Simulation summary

| Crystal | System | Theory | Remark | Potential energy referenced to the undisturbed surface and a distant projectile [eV] |
|---|---|---|---|---|
| bromine-terminated silicon (100) in the 2×1 reconstruction (one Br at each end of every dimer) | one impact of a neutral 25 eV Xe atom, normal incidence aimed 0.93 Å from Br and 0.70 Å from Si, the first 2.1 Å above the top and the second at the top, slab at 0 K, at F_max on the projectile | r2SCAN+rVV10 on r2SCAN geometries | not checked against measurements; one trajectory, not a mean | 9.06 |
| bare TiN(100) surface | one impact of a neutral 25 eV O atom, incident along the normal, aimed at a point 0.1 Å from the highest Ti atom, on a line that passes 0.10 Å from Ti 0.2 Å below the top and 0.10 Å from N 2.2 Å below the top, slab at 0 K, at the moment of the greatest force on the projectile | r2SCAN+rVV10 on r2SCAN geometries | not checked against measurements; the pseudopotentials make the closest collision's repulsion too high; one trajectory, not a mean | 20.06 |